Calculated properties

MgAl2Se4 (No. 40) by DFT-PBEsol => ΔHf -0.9 eV per atom
ZrNbTa2Ge2 (No. 99) by rSCAN (remark: doubtful: it includes the strain energy of another functional's geometry) => ΔHf -0.5 eV per atom
Ti5GeSi2 (No. 140) by SevenNet-0 (machine-learned potential) => ΔHf -0.8 eV per atom
Ca2TiBiO6 (No. 146) by DFT-r2SCAN => ΔHf -2.7 eV per atom
GdMn5P3 (No. 63) by PBE+U => ΔHf -0.7 eV per atom
BaSrScRuO6 (No. 216) by DFT-PBEsol (remark: not the ground state) => ΔHf -2.6 eV per atom
Sr2Au3AlGa4 (P-4m2) by DFT-PBEsol => ΔHf -0.6 eV per atom
Pt5Se9Te (Cm) by r2SCAN+D3(BJ) => ΔHf -0.4 eV per atom
C6F6 (No. 14) by rVV10 => ΔHf -0.9 eV per atom
iodine trifluoride (No. 2) by rev-vdW-DF2 (remark: doubtful: it relaxed to a cell whose proportions differ from the given one's by over 8%) => ΔHf -1.5 eV per atom
Pd4InSn2Sb (No. 139) by PET-OMat-S (machine-learned potential) => ΔHf -0.3 eV per atom
Mg2ZnAl (Amm2) by DFT-PBEsol => ΔHf 0.0 eV per atom
YSc2GaC (No. 123) by RPA@r2SCAN => ΔHf -0.7 eV per atom
AuGaS2 (No. 122) by DFT-PBEsol => ΔHf -0.4 eV per atom
Sr2Ir4CuSb3 (P-4m2) by DFT-HSE06 (remark: doubtful: it includes the strain energy of another functional's geometry) => ΔHf -0.5 eV per atom
calcium orthovanadate (No. 5) by DFT-r2SCAN (remark: doubtful: it includes the strain energy of another functional's geometry) => ΔHf -3.1 eV per atom; vs lab value: Ca3V2O8 (R3c): formation enthalpy = -3782.5 kJ/mol (298 K)